Calculated properties

formula	system	functional	remark	result
amorphous InGaZnO$_{4}$ bearing 6.9 OH groups per square nanometer	N atom (bonded to 3 H, and to Ga of the surface; donating an H bond to O) of intact adsorbed NH3, adsorbed at a surface density of 0.86 × 10¹⁴ per cm²	r2SCAN ΔSCF on r2SCAN+rVV10 geometries	not checked against measurements; one small patch, and a learned potential made the glass; the surface is metastable, as it has a lower form	shift in N 1s core ionisation energy relative to nitrogen attached to 3 H in NH$_{3}$ gas -0.16 eV; N 1s CLS in the initial-state approximation, relative to N bonded to 3 H in an isolated NH$_{3}$ molecule 1.84 eV; final-state relaxation contribution to the N 1s chemical shift from nitrogen bonded to 3 hydrogen atoms in the free NH$_{3}$ molecule -2.00 eV
bare W(110) slab	N atom (bonded to 3 W of the surface) of reacted NF3 (split into N (on W) and 3 × F (on W)), adsorbed at a surface density of 0.88 × 10¹⁴ per cm²	r2SCAN ΔSCF on r2SCAN+rVV10 geometries	not checked against measurements; other products may be lower	work-function-corrected N 1s binding energy shift vs. N with 3 bonded F neighbours in NF$_{3}$ vapour (Φ of the adsorbate-free surface added) -13.03 eV; initial-state contribution to ΔCEBE(N 1s) w.r.t. N bonded to 3 F in an isolated NF$_{3}$ molecule, with the work function φ of the adsorbate-free slab added -7.44 eV; core-hole screening part of ΔE$_{B}$(N 1s) relative to N coordinated by 3 F in NF$_{3}$(g), with the adsorbate-free work function Φ added -5.59 eV
gallium nitride	Sb incorporated on the Ga sublattice, charge 0, atom: N with 4 Ga at 1.89 to 2.22 Å, 2.7 Å from the defect	PBEsol ΔSCF on r2SCAN geometries	such values missed their lab check	N 1s core-level binding energy shift from the defect-free crystal -1.27 eV
bare Rh(111) slab	N atom (bonded to 2 H, and to 2 Rh of the surface) of intact adsorbed NH2, adsorbed at a surface density of 1.01 × 10¹⁴ per cm²	PBEsol ΔSCF on r2SCAN+rVV10 geometries	not checked against measurements	work-function-corrected N 1s binding energy shift vs. N with 3 bonded H neighbours in NH$_{3}$ vapour (Φ of the adsorbate-free surface added) -2.03 eV
aluminum nitride	B-Si pair ($\mathrm{B_{Al}}$–$\mathrm{Si_{Al}}$), charge +1, atom: N with 1 Si at 1.72 Å and 2 Al at 1.88 to 1.89 Å, 1.7 Å from the defect	r2SCAN ΔSCF	such values missed their lab check	N 1s core-level binding energy shift from the defect-free crystal 0.07 eV; initial-state contribution to the N 1s core-level shift relative to the perfect crystal 0.25 eV; ΔE$_{B}$(N 1s) due to final-state effects (vs. the pristine host) -0.18 eV
(0001) face of ruthenium with 25% of its hcp hollows filled by oxygen in a 2×2 superstructure	N atom (bonded to 2 C and Ti, and to Ru of the surface; one of 2 alike) of intact adsorbed Ti(NMe2)4, adsorbed at a surface density of 0.99 × 10¹⁴ per cm²	RPBE ΔSCF on r2SCAN+rVV10 geometries	not checked against measurements	N 1s BE shift vs. N bonded to 2 C and Ti in Ti(NMe2)4(g) (adsorbate-free surface WF added) 0.32 eV
SiO$_{2}$/GaN (polar faces)	N atom (bonded to 4 Ga at 1.89 to 2.17 Å; 1.9 Å from the defect's centre; 1.2 Å into the GaN from the interface at the Ga face (0001) of GaN) at a Ga dangling bond (backed by three N) (charge +1; 1.1 Å into the GaN from the interface at the Ga face (0001) of GaN) in a stack	PBEsol ΔSCF on HSE06 geometries	atoms' shifts narrowly missed their lab check; one small model of the interface	N 1s CLS vs. the mean BE in the defect-free GaN interior 1.00 eV; initial-state (IS) core-level shift ΔE$_{IS}$ of N 1s, with the mean binding energy inside the defect-free GaN taken as zero 1.18 eV; final-state shift ΔE$_{fin}$(N 1s) relative to the defect-free GaN interior mean -0.18 eV
NH$_{2}$/NH-terminated β-Si$_{3}$N$_{4}$(0001) with 6.0 NH$_{2}$ nm⁻² and 6.0 NH nm⁻²	N atom (in BCl2H5HfN3; bonded to 2 H, B and Hf) of the adsorbed product of the step Hf-N-H* + BCl3 → Hf-N-BCl2* + HCl (earlier: HfCl4 binds at N-H and loses Cl as HCl, then NH3 replaces the grafted group's Cl with NH2, releasing HCl (three times)), adsorbed at a surface density of 0.67 × 10¹⁴ per cm²	PBEsol ΔSCF on r2SCAN+rVV10 geometries	not checked against measurements; the product may have lower forms	shift in N 1s core ionisation energy relative to nitrogen attached to 3 H in NH$_{3}$ gas -3.03 eV
amorphous SiO$_{2}$ bearing 4.1 OH groups per square nanometer	N atom (in C16H41HfN4; bonded to H, 2 C and Hf; donating an H bond to O) of reacted Hf(NEt2)4 (turned into C16H41HfN4 (with H from the slab, on O)), adsorbed at a surface density of 0.34 × 10¹⁴ per cm²	r2SCAN ΔSCF on r2SCAN+rVV10 geometries	not checked against measurements; one small patch, and a learned potential made the glass; the surface is metastable, as it has a lower form; other products may be lower	core-level N 1s binding-energy shift (relative to N bonded to 2 C and Hf in gaseous Hf(NEt2)4) 2.52 eV; initial-state part of the N 1s shift (relative to N bonded to 2 C and Hf in gaseous Hf(NEt2)4) 2.42 eV; final-state (screening) part of the N 1s shift (relative to N bonded to 2 C and Hf in gaseous Hf(NEt2)4) 0.10 eV
amorphous Al$_{2}$O$_{3}$ bearing 7.2 OH groups per square nanometer	N atom (bonded to 3 H, and to Al of the surface) of intact adsorbed NH3, adsorbed at a surface density of 0.90 × 10¹⁴ per cm²	PBEsol ΔSCF on r2SCAN+rVV10 geometries	not checked against measurements; one small patch, and a learned potential made the glass; the surface is metastable, as it has a lower form	shift in N 1s core ionisation energy relative to nitrogen attached to 3 H in NH$_{3}$ gas 1.09 eV
O-terminated TiN(111) (1 ML of O on the sites of the next N layer, with H on one third of the O atoms)	N atom (in C6H18HfN3; bonded to 2 C and Hf; one of 3 alike) of the adsorbed product of the step O-H* + Hf(NMe2)4 → O-Hf(NMe2)3* + HNMe2, adsorbed at a surface density of 1.08 × 10¹⁴ per cm²	PBEsol ΔSCF on r2SCAN+rVV10 geometries	not checked against measurements; an idealized termination; the product may have lower forms; the hole is probably overscreened in this small cell	work-function-corrected N 1s BE shift (adsorbate-free surface Φ added) relative to N bonded to 2 C and Hf in gas-phase TDMAHf -0.77 eV
(OH + H)/Si(100)-(2×1) (one pair per dimer, all OH on one side of the row)	N atom (in C5H9N2, which has no bond to the surface; bonded to 3 C; one of 2 alike) of reacted 1,3-dimethylimidazol-2-ylidene (turned into C5H9N2 (with H from the slab, with no bond to the surface)), adsorbed at a surface density of 0.85 × 10¹⁴ per cm²	HSE06 ΔSCF on r2SCAN+rVV10 geometries	not checked against measurements; other products may be lower; less sure, as electrons probably drifted into a level that the hole pulls down	core-level N 1s binding-energy shift (relative to N bonded to 3 C in gaseous IMe) 1.05 eV
Si$_{3}$N$_{4}$/GaN(1$\bar{1}$00)	N atom (bonded to 4 Ga at 1.95 to 2.00 Å; 1.6 Å into the GaN from the interface) in a stack	PBEsol ΔSCF on HSE06 geometries	atoms' shifts narrowly missed their lab check; one small model of the interface	N 1s chemical shift from the average binding energy in the bulk-like region of the GaN -0.04 eV; N 1s core-level shift in the initial-state approximation, referenced to the mean line inside the GaN 0.01 eV; final-state term of ΔE$_{B}$(N 1s) relative to the mean line in the GaN interior -0.05 eV
bare Co(0001) slab	N atom (bonded to 2 C and Si, and to Co of the surface; one of 2 alike) of intact adsorbed SiMe2(NMe2)2, adsorbed at a surface density of 1.19 × 10¹⁴ per cm²	r2SCAN ΔSCF on r2SCAN+rVV10 geometries	not checked against measurements; the hole is probably overscreened in this small cell	N 1s core-electron binding energy shift (ΔCEBE) from N attached to 2 C and one Si in an isolated SiMe2(NMe2)2 molecule after adding the work function of the surface without adsorbate 0.91 eV; final-state (screening) part of the N 1s shift (relative to N bonded to 2 C and Si in gaseous SiMe2(NMe2)2, after adding the adsorbate-free surface's work function) -2.24 eV
germanium	N-H pair ($\mathrm{N_{Ge}}$–$\mathrm{H_{i}}$), at the measured lattice, charge 0, atom: N with 1 H at 1.06 Å and 3 Ge at 2.08 Å, part of the defect	PBEsol ΔSCF on r2SCAN geometries	such values missed their lab check; one k-point can split like atoms by about 0.3 eV; less sure, as charge may have moved towards the hole	N 1s core-level binding energy shift relative to substitutional N on the Ge site in charge state -1 1.12 eV
fluorinated ($\bar{1}$11) face of monoclinic-phase HfO$_{2}$ carrying 18.3 fluorine atoms per square nanometer	N atom (bonded to 2 C and Hf, and to Hf of the surface; N-C 1.47 to 1.48 Å, N-Hf 2.30 Å, N-surface Hf 2.45 Å) of intact adsorbed Hf(NMe2)4, adsorbed at a surface density of 0.76 × 10¹⁴ per cm²	r2SCAN ΔSCF on r2SCAN+rVV10 geometries	not checked against measurements; the surface is metastable, as it has a lower form; a bond of the surface opens	N 1s XPS peak shift in binding energy, with N bonded to 2 C and one Hf in vapor-phase Hf(NMe2)4 set to zero 1.90 eV; initial-state contribution to the N 1s core-level shift relative to N bonded to 2 C and Hf in gas-phase Hf(NMe2)4 3.09 eV; N 1s BE shift, final-state part (ref. N bonded to 2 C and Hf in TDMAH gas) -1.19 eV
c-boron nitride	vacancy-H pair ($\mathrm{V_{N}}$–$\mathrm{H_{i}}$), charge 0, atom: N with 4 B at 1.52 to 1.56 Å, 2.1 Å from the defect	r2SCAN ΔSCF	such values missed their lab check	N 1s core-level binding energy shift from the defect-free crystal -0.26 eV; initial-state contribution to the N 1s core-level shift relative to the perfect crystal -0.30 eV; ΔE$_{B}$(N 1s) due to final-state effects (vs. the pristine host) 0.04 eV
Si$_{3}$N$_{4}$/Al$_{0.25}$Ga$_{0.75}$N (polar faces)	N atom (bonded to 2 Si at 1.70 to 1.72 Å and 1 Al at 1.85 Å; 1.0 Å into the amorphous Si3N4 from the interface at the metal face (0001) of Al0.25Ga0.75N) in a stack	r2SCAN ΔSCF on HSE06 geometries	atoms' shifts narrowly missed their lab check; one small model of the interface; includes this model's interface dipole	N 1s chemical shift from the average binding energy in the bulk-like region of the Al$_{0.25}$Ga$_{0.75}$N -0.10 eV
clean C54-TiSi$_{2}$(001)	N atom (bonded to H and 2 C, and to Ti of the surface) of intact adsorbed pyrrole, adsorbed at a surface density of 0.64 × 10¹⁴ per cm²	RPBE ΔSCF on r2SCAN+rVV10 geometries	not checked against measurements; the thin slab distorts; the surface is metastable, as it has a lower form	core-level N 1s binding-energy shift (relative to N bonded to H and 2 C in gaseous pyrrole, after adding the adsorbate-free surface's work function) -2.28 eV
Al2SiO5 on GaN(0001)	N atom (bonded to 1 H at 1.02 Å and 3 Ga at 1.94 to 1.96 Å; 1.0 Å into the GaN from the interface at the N face (000-1) of GaN) in a stack	PBEsol ΔSCF on HSE06 geometries	atoms' shifts narrowly missed their lab check; one small model of the interface	N 1s chemical shift from the average binding energy in the bulk-like region of the GaN 0.84 eV; N 1s core-level shift in the initial-state approximation, referenced to the mean line inside the GaN 0.25 eV; final-state term of ΔE$_{B}$(N 1s) relative to the mean line in the GaN interior 0.59 eV
SiO$_{2}$-on-Si$_{3}$N$_{4}$ structure (model no. 2)	N atom (bonded to 1 N at 1.55 Å and 3 Si at 1.80 to 1.91 Å; 1.5 Å from the defect's centre; 6.3 Å into the amorphous Si3N4 from the interface) at an N dangling bond (backed by two Si) (charge +1; 5.3 Å into the amorphous Si3N4 from the interface) in a stack	r2SCAN ΔSCF on HSE06 geometries	atoms' shifts narrowly missed their lab check; one small model of the interface	N 1s CLS vs. mean BE inside defect-free a-Si$_{3}$N$_{4}$ 2.99 eV
pristine (010) facet of Pnma NiSi (smallest lattice constant b)	N atom (bonded to 3 F, and to Ni of the surface) of intact adsorbed NF3, adsorbed at a surface density of 0.89 × 10¹⁴ per cm²	r2SCAN ΔSCF on r2SCAN+rVV10 geometries	not checked against measurements; the thin slab distorts; the surface is metastable, as it has a lower form; at best metastable, as a reacted form is lower	work-function-corrected N 1s binding energy shift vs. N with 3 bonded F neighbours in NF$_{3}$ vapour (Φ of the adsorbate-free surface added) -4.11 eV; initial-state contribution to ΔCEBE(N 1s) w.r.t. N bonded to 3 F in an isolated NF$_{3}$ molecule, with the work function φ of the adsorbate-free slab added 1.13 eV; core-hole screening part of ΔE$_{B}$(N 1s) relative to N coordinated by 3 F in NF$_{3}$(g), with the adsorbate-free work function Φ added -5.24 eV
clean (110)-oriented RuAl surface	N atom (in N2; bonded to N) of reacted N2O (split into N2 (on Ru) and O (on Al and Ru)), adsorbed at a surface density of 1.00 × 10¹⁴ per cm²	r2SCAN ΔSCF on r2SCAN+rVV10 geometries	not checked against measurements; other products may be lower	core-level N 1s binding-energy shift (relative to N bonded to N and O in gaseous N2O, after adding the adsorbate-free surface's work function) -9.27 eV; initial-state part of the N 1s shift (relative to N bonded to N and O in gaseous N2O, after adding the adsorbate-free surface's work function) -4.05 eV; final-state (screening) part of the N 1s shift (relative to N bonded to N and O in gaseous N2O, after adding the adsorbate-free surface's work function) -5.22 eV
Ir(111), with a quarter layer of O in fcc hollows (2×2)	N atom (bonded to 2 C and Hf, and to Ir of the surface; one of 2 alike) of intact adsorbed Hf(NMe2)4, coverage 0.98 per nm²	PBEsol ΔSCF on r2SCAN+rVV10 geometries	not checked against measurements	work-function-corrected N 1s BE shift (adsorbate-free surface Φ added) relative to N bonded to 2 C and Hf in gas-phase TDMAHf 0.64 eV